{"formula": "a-SiO2 (4.1 OH/nm²)", "case": "Cl atom (in Cl3Nb; bonded to Nb; accepting an H bond from O; Cl-Nb 2.37 Å) of the adsorbed product of the step O-H* + O-NbCl4* → (O)2NbCl3* + HCl (earlier: NbCl5 binds at O-H and loses Cl as HCl), coverage 0.69 per nm²", "xc": "r²SCAN on r²SCAN+rVV10 geometries", "remark": "one small patch, and a learned potential made the glass; the surface is metastable, as it has a lower form; the product may have lower forms", "Bader atomic charge q(Cl) in the electronic ground state [e]": -0.58, "q_Bader(Cl) with the core hole (hole charge included) [e]": 0.08, "increase in the adsorbate's Bader electron population with the core hole (an overestimate of the charge transfer)": 0.24}
{"formula": "bare hexagonal La2O3(0001)", "case": "Cl atom (in Cl2HSi; bonded to Si, and to La of the surface; one of 2 alike) of reacted SiHCl3 (split into Cl2HSi (on La and O) and Cl (on La)), coverage 0.83 per nm²", "xc": "r²SCAN on r²SCAN+rVV10 geometries", "remark": "other products may be lower; a little less sure, as it converged slowly", "q_Bader(Cl) with the core hole (hole charge included) [e]": 0.01, "increase in the adsorbate's Bader electron population with the core hole (an overestimate of the charge transfer)": 0.14}